DFT results

With Boltzmann equation in the hybrid HSE06, we obtain for LaEuAlO4 in I4mm (temperature: 300) (remark: without scattering by spins) an average κL at 300 K (HSE06, BTE) of 8.89 W/(m·K), a HSE06 lattice thermal conductivity along the least conductive direction at 300 K of 7.60 W/(m·K) and a HSE06 anisotropy ratio (max/min) of the lattice thermal conductivity at 300 K of 1.26.

With r2SCAN+rVV10, we obtain for trigonal PtBiSbO6 in P-31c, #163 a magnetic moment of 0.00 Bohr magnetons per atom.